Computed values

orthorhombic Ga2 Pd1 Tm1 (Cmcm, no. 63) was studied in r2SCAN, where its D_calc equals 9.68 g/cm3, its decomposition energy ΔE_d (compound minus competing phases) equals -37 meV atom⁻¹ and its D(E_F) equals 0.35 per eV per atom.
Within r2SCAN, orthorhombic Ca1 Cd4 Ho1 (Immm, no. 71) is found to have a D_calc of 7.34 g/cm3, a decomposition energy ΔE_d (compound minus competing phases) of 16 meV atom⁻¹ and a D(E_F) of 0.47 per eV per atom.
Within r2SCAN+rVV10, Sr5Bi3O (I4/mcm) is found to have a D_calc of 6.03 g/cm3, a decomposition energy ΔE_d (compound minus competing phases) of 16 meV atom⁻¹ and an E_coh of 3.81 eV per atom.
monoclinic Ga1 N1 Sr1 (P2₁/m, no. 11) (non-spin-polarized) was studied in r2SCAN, where its D_calc equals 4.95 g/cm3, its E_coh equals 3.86 eV per atom and its D(E_F) equals 0.171 per eV per atom.
orthorhombic ordered CdTe₀.₅S₀.₅ (Pmc2₁, no. 26) was studied in r2SCAN+rVV10, where its D_calc equals 5.41 g/cm3, its decomposition energy ΔE_d (compound minus competing phases) equals 25 meV atom⁻¹ and its E_coh equals 2.67 eV per atom.
Bi3SbS6 (P21/m) was studied in r2SCAN+D4, where its D_calc equals 5.98 g/cm3 and its decomposition energy ΔE_d (compound minus competing phases) equals 30 meV atom⁻¹.
Within r2SCANh, NaLi16Tl15Zn16S32 (P1) is found to have a D_calc of 5.25 g/cm3 and a decomposition energy ΔE_d (compound minus competing phases) of 40 meV atom⁻¹.
Within r2SCAN+D4, monoclinic As3 Ge1 Si2 (C2/m, no. 12) is found to have a D_calc of 4.20 g/cm3 and a decomposition energy ΔE_d (compound minus competing phases) of -1 meV atom⁻¹.
Within r2SCAN+rVV10, tetragonal F6 Hg1 Mg2 (P4₂/mnm, no. 136) is found to have a D_calc of 5.38 g/cm3, a decomposition energy ΔE_d (compound minus competing phases) of 56 meV atom⁻¹ and an E_coh of 4.15 eV per atom.
Ba2GdMoO6 (C2/m) was studied in r2SCAN+U, where its D_calc equals 6.83 g/cm3 and its decomposition energy ΔE_d (compound minus competing phases) equals -18 meV atom⁻¹.
tetragonal Be1 Cd3 Te4 (I4̄2m, no. 121) was studied in r2SCAN+rVV10, where its D_calc equals 5.73 g/cm3, its decomposition energy ΔE_d (compound minus competing phases) equals 15 meV atom⁻¹ and its E_coh equals 2.72 eV per atom.
Within r2SCAN, ZrAuGa2 (P4/mmm) is found to have a D_calc of 10.17 g/cm3, a decomposition energy ΔE_d (compound minus competing phases) of -1 meV atom⁻¹, an E_coh of 4.24 eV per atom and a D(E_F) of 0.33 per eV per atom.
tetragonal Pb1 Pt5 Si1 (P4/mmm, no. 123) was studied in r2SCAN, where its D_calc equals 17.46 g/cm3, its decomposition energy ΔE_d (compound minus competing phases) equals 16 meV atom⁻¹, its E_coh equals 5.54 eV per atom and its D(E_F) equals 0.16 per eV per atom.
cubic Ba1 O6 Sr1 Ta2 (Fm3̄m, no. 225) was studied in r2SCAN, where its D_calc equals 8.46 g/cm3, its decomposition energy ΔE_d (compound minus competing phases) equals 61 meV atom⁻¹, its E_coh equals 6.81 eV per atom and its D(E_F) equals 0.23 per eV per atom.
K3AuSe2 (R-3c) was studied in r2SCAN+rVV10, where its D_calc equals 3.85 g/cm3, its decomposition energy ΔE_d (compound minus competing phases) equals -48 meV atom⁻¹ and its E_coh equals 3.09 eV per atom.
tetragonal N2 Nb1 Zr1 (P4/mmm, no. 123) was studied in r2SCAN+rVV10, where its D_calc equals 7.78 g/cm3, its decomposition energy ΔE_d (compound minus competing phases) equals 132 meV atom⁻¹, its E_coh equals 7.18 eV per atom and its D(E_F) equals 0.44 per eV per atom.
orthorhombic Ca7 Ga3 N2 (Cmmm, no. 65) was studied in r2SCAN, where its D_calc equals 3.11 g/cm3, its decomposition energy ΔE_d (compound minus competing phases) equals 19 meV atom⁻¹, its E_coh equals 3.43 eV per atom and its D(E_F) equals 0.46 per eV per atom.
Within r2SCAN+rVV10, trigonal Al1 Ge1 Se3 (P3̄1m, no. 162) is found to have a D_calc of 4.75 g/cm3, a decomposition energy ΔE_d (compound minus competing phases) of 10 meV atom⁻¹ and an E_coh of 3.80 eV per atom.
Within r2SCAN, hexagonal Au1 Er1 Ge1 (P6₃mc, no. 186) is found to have a D_calc of 11.91 g/cm3, a decomposition energy ΔE_d (compound minus competing phases) of -96 meV atom⁻¹ and a D(E_F) of 0.10 per eV per atom.
Within r2SCAN, rhombohedral Al2 N3 Ti5 (R3̄m, no. 166) (non-spin-polarized) is found to have a D_calc of 4.51 g/cm3, an E_coh of 5.92 eV per atom and a D(E_F) of 0.53 per eV per atom.
Ti5Al2Sn (Fmmm) was studied in r2SCAN, where its D_calc equals 4.90 g/cm3, its decomposition energy ΔE_d (compound minus competing phases) equals 24 meV atom⁻¹, its E_coh equals 4.60 eV per atom and its D(E_F) equals 0.78 per eV per atom.
Nb36RhSi23 (Pmm2) was studied in r2SCAN, where its D_calc equals 7.12 g/cm3, its decomposition energy ΔE_d (compound minus competing phases) equals 45 meV atom⁻¹, its E_coh equals 6.43 eV per atom and its D(E_F) equals 0.55 per eV per atom.
trigonal Ba1 Co1 O2 (P3₁21, no. 152) was studied in r2SCAN, where its D_calc equals 5.73 g/cm3, its decomposition energy ΔE_d (compound minus competing phases) equals 13 meV atom⁻¹ and its E_coh equals 5.12 eV per atom.
Within r2SCAN, Sc3RhSi3 (Pnma) is found to have a D_calc of 4.47 g/cm3, a decomposition energy ΔE_d (compound minus competing phases) of -13 meV atom⁻¹, an E_coh of 5.52 eV per atom and a D(E_F) of 0.44 per eV per atom.
Sb2Te2S (R-3m) was studied in r2SCAN+rVV10, where its D_calc equals 5.88 g/cm3, its decomposition energy ΔE_d (compound minus competing phases) equals 2 meV atom⁻¹ and its E_coh equals 2.92 eV per atom.
monoclinic Cl2 Se2 U1 (C2/m, no. 12) was studied in r2SCAN+rVV10, where its D_calc equals 5.54 g/cm3, its decomposition energy ΔE_d (compound minus competing phases) equals -12 meV atom⁻¹ and its E_coh equals 4.41 eV per atom.
Within r2SCAN, tetragonal Ba3 Nb1 O7 Ta1 (I4mm, no. 107) is found to have a D_calc of 7.31 g/cm3, a decomposition energy ΔE_d (compound minus competing phases) of 25 meV atom⁻¹, an E_coh of 6.43 eV per atom and a D(E_F) of 0.22 per eV per atom.
Within r2SCAN, monoclinic Mg2 Na2 O3 (P2₁/c, no. 14) is found to have a D_calc of 2.63 g/cm3, a decomposition energy ΔE_d (compound minus competing phases) of 45 meV atom⁻¹ and an E_coh of 4.25 eV per atom.
Within r2SCAN+rVV10, monoclinic Cu2 Pd1 Te6 (P2₁/c, no. 14) is found to have a D_calc of 6.59 g/cm3, a decomposition energy ΔE_d (compound minus competing phases) of 101 meV atom⁻¹, an E_coh of 3.13 eV per atom and a D(E_F) of 0.34 per eV per atom.
Within r2SCAN, orthorhombic B1 Ti1 W1 (Cmcm, no. 63) is found to have a D_calc of 10.95 g/cm3, a decomposition energy ΔE_d (compound minus competing phases) of 7 meV atom⁻¹, an E_coh of 6.89 eV per atom and a D(E_F) of 0.45 per eV per atom.
rhombohedral Co4 Ga1 Ge3 (R3, no. 146) was studied in r2SCAN, where its D_calc equals 8.88 g/cm3, its decomposition energy ΔE_d (compound minus competing phases) equals 39 meV atom⁻¹, its E_coh equals 4.24 eV per atom and its D(E_F) equals 0.19 per eV per atom.
orthorhombic Al1 N2 Zr4 (Cmcm, no. 63) was studied in r2SCAN, where its D_calc equals 6.29 g/cm3, its decomposition energy ΔE_d (compound minus competing phases) equals 52 meV atom⁻¹, its E_coh equals 6.41 eV per atom and its D(E_F) equals 0.37 per eV per atom.